First-principles data

Crystal; Space group; System; Functional; Remark; Result
Y2BiO2; I4/mmm; Cd substituting for Y, 25% Cd; BEEF-vdW; -; density of states N(E) averaged over approximately EF ± 0.4 eV 0.243 states/eV per atom
tetragonal WRb2ClI4Br; I4mm; -; mBEEF; doubtful: the cell and its end members may not have kept one structure; mixing energy relative to Rb2WClBr5 and Rb2WClI5 in the I4mm structure -6.648 meV/atom
hexagonal Ag7Pd2; P-62m; neutral palladium monovacancy (V_{Pd}), supercell of 27 atoms; DFT-r2SCAN; -; density of states N(E) averaged over approximately EF ± 0.4 eV 0.276 states/eV per atom
orthorhombic Sn7MgO8; Amm2; free-standing 2D crystal, 1-layer; sX-LDA; doubtful; electron affinity 2.48 eV
rhombohedral Ga3CuPt2; R-3c; neutral platinum monovacancy (V_{Pt}), 24-atom simulation cell, with respect to the elemental phases; DFT-PBEsol; -; ΔEf 2.29 eV
orthorhombic beryllium silicon nitride; Pna2_1; substitutional chromium on the silicon site (Cr_{Si}), site fraction 1/8; SOGGA; -; calculated energy gap between occupied and unoccupied states 1.265 eV
tetragonal Ni4Si(110) surface; I4/m; 3.8 Å thick film; mBEEF; doubtful: the average over energy may be far from the value at the Fermi level itself, and can even change the other way; density of states N(E) averaged over approximately EF ± 0.2 eV 1.887 states/eV per atom
tetragonal Zn5Zr4Hf(110) surface; P4/mmm; 9.3 Å thick film; DFT-HSE06; -; density of states N(E) averaged over approximately EF ± 0.2 eV 0.495 states/eV per atom
HfTi2N3; P4/nmm; neutral Ti-on-Hf antisite, 48-atom cell; DFT-r2SCAN; -; "average outward relaxation of the first-neighbor shell around the defect -0.021 Å; maximum host-atom displacement 0.049 Å"
tetragonal AlIr2ZrCa; I-4m2; -; DFT-PBEsol; -; "density of states N(E) averaged over approximately EF ± 0.2 eV 0.502 states/eV per atom; modulus of rigidity (Hill average) 34.30 GPa; VRH Young's modulus 94.46 GPa; C11 149.2 GPa; C12 107.6 GPa; C13 109.4 GPa"
MgSc2Pd3; P-3m1; (10-10) surface, 11.9 Å film; WC; -; calculated energy gap 0.00 eV
hexagonal CuSrP(11-20) surface; P-6m2; 10.1 Å thick film; HISS+SOC; doubtful: this k-mesh is coarse for a metal; electron affinity 2.56 eV
GaInPd2Ca; -; (100)-oriented slab, around 9 Å in thickness, indices relative to the ordered structure's axes, outermost Ga exchanged for Al; DFT-PBEsol; -; WF 3.90 eV
monoclinic CdMgSSe(010) surface; Pm; 10.4 Å thick film; DFT-HSE06; -; calculated Eg (direct) 3.092 eV
monoclinic Al3GaP3As; Cm; neutral interstitial copper atom (Cu_{i}), 32-atom simulation cell, with respect to the elemental phases; DFT-HSE06; doubtful: it includes the strain energy of another functional's geometry; ΔEf 2.11 eV
Cd5Zn2Se3Te4; P1; Mg substituting for Cd (site 5 of 5), 1 in 10; DFT-PBEsol; -; substitutional energy -1.07 eV
MnFeB2; Amm2; -; PET-OMat-S (machine-learned potential); -; heat of formation -0.44 eV atom⁻¹
VTeSe4; C2/m; Bi substituting for Te, 1 in 6; rVV10; -; substitutional energy -0.51 eV
trigonal Mg2SrH6; P-31m; -; PET-OMat-S+D3(BJ) (machine-learned potential); -; "modulus of rigidity (Hill average) 19.88 GPa; VRH Young's modulus 50.88 GPa; C11 74.53 GPa; C12 26.42 GPa; C13 23.57 GPa; C33 54.47 GPa"
tetragonal MnCd4S4Se(100) surface; I-4; 18.3 Å thick film; DFT-r2SCAN; -; electron affinity 4.71 eV
trigonal PtZrS3Te; P3m1; -; HSE06+D3(BJ); -; calculated energy gap 0.59 eV
orthorhombic Ga2In2PSb3; Amm2; neutral phosphorus-on-gallium antisite (P_{Ga}) (next to 4 Sb), 32-atom simulation cell, with respect to the elemental phases; SCAN; doubtful: it includes the strain energy of another functional's geometry; ΔEf 1.67 eV
monoclinic In2Mg(010) surface; Cm; 8.4 Å thick film; DFT-PBEsol; -; γ_surf 0.59 J/m²
orthorhombic HfZr3O8; Pmm2; neutral oxygen monovacancy (V_{O}) (site 2 of 6), supercell of 24 atoms; PBE0@PBE; -; "calculated max. energy gap near EF 3.613 eV; calculated energy gap between occupied and unoccupied states 2.571 eV"
trigonal Ge4Si5C3; P3m1; neutral silicon monovacancy (V_{Si}) (site 4 of 5), 48-atom simulation cell, with respect to the elemental phases; r²SCAN+D3(BJ)+SOC; doubtful: it includes the strain energy of another functional's geometry; ΔEf -0.46 eV
monoclinic CrSc2F8(110) surface; C2/m; 10.2 Å thick film; N12; doubtful: it includes the strain energy of another functional's geometry; γ_surf 0.47 J/m²
orthorhombic MoTa2Zr2C5(010) surface; Imm2; 6.8 Å thick film; DFT-PBEsol; -; γ_surf 1.65 J/m²
NiAs-type titanium(II) selenide; -; substitutional bismuth on the titanium site (Bi_{Ti}), site fraction 1/18; SevenNet-0 (machine-learned potential); -; substitutional energy 3.76 eV
chalcopyrite magnesium germanium diarsenide; -; substitutional selenium on the magnesium site (Se_{Mg}), site fraction 1/10; HISS; -; "calculated max. energy gap near EF 1.662 eV; calculated energy gap between occupied and unoccupied states 1.662 eV"
tetragonal Pd2Ru2SbAs; P-4m2; -; DFT-r2SCAN; -; "theoretical density 9.862 g/cm³; average nearest-neighbor distance 2.513 Å; average bond length from Sb to its 8 closest atoms 2.613 Å; average bond length from As to its 8 closest atoms 2.505 Å"
Ni5Pd2Co2; -; (100)-oriented slab, around 10 Å in thickness, indices relative to the ordered structure's axes, outermost Co exchanged for Pt; DFT-PBEsol; -; "density of states N(E) averaged over approximately EF ± 0.2 eV 1.435 states/eV per atom; spin polarization near the Fermi level -71.84 %; maximum site-projected spin moment 1.851 μ_B"
TaMo3; Immm; -; DFT-HSE06; -; density of states N(E) averaged over approximately EF ± 0.4 eV 0.408 states/eV per atom